Calculated properties

r2SCAN+rVV10 predicts that K5AuAs2 in P63/mmc has a magnetic moment per atom of 0.00 μ_B/atom.